compound & space group & case & functional & result \\
\hline
TlBi23Al8O48 & P1 & - & r2SCANh & theoretical band gap 3.25 eV \\
LiCu₂TaS₄(100) surface & P4̄2m, no. 111 & against: water & band alignment (HSE06, as a correction to r2SCAN+rVV10) & HSE06 driving force for photocatalytic H₂ evolution at pH 7 1.50 eV; E(O₂/H₂O) − EV (HSE06, pH 7) 0.14 eV; HSE06 minimum band-edge margin for overall water splitting at neutral pH 0.14 eV \\